Simulation summary

Formula	Symmetry	Case	Method	Remark	Principal value of A(¹⁹F) with the smallest magnitude [MHz]	Principal fluorine-19 hyperfine coupling of intermediate magnitude [MHz]	¹⁹F principal hyperfine coupling constant (largest in magnitude) [MHz]	Core-polarization contribution to the isotropic ¹⁹F hyperfine constant [MHz]
HfO2	Pca21	F on O's site next to Sc on Hf's site, charge +1, spin 1/2, on the O site with 3 Hf at a mean 2.10 Å, about C1 symmetry, nucleus: F with 1 Sc at 2.15 Å, 2 Hf at 2.24 to 2.26 Å and 1 O at 2.47 Å, part of the defect, 2.96 Å from the atom with the most spin	HSE06 hybrid DFT	a lower, rearranged state exists; the electron may be partly the host's own; in a test radical the isotropic part was over 25% off the all-electron value	1.45	-3.81	-4.70	0.22
alpha-quartz GeO₂	-	V_{Ge}–F_{O} center, charge 0, spin 1/2, about C1 symmetry, nucleus: F with 1 Ge at 1.71 Å, part of the defect, 2.91 Å from the atom with the most spin	HSE06 hybrid DFT	in a test radical the isotropic part was over 25% off the all-electron value	-3.90	-4.00	5.06	-0.12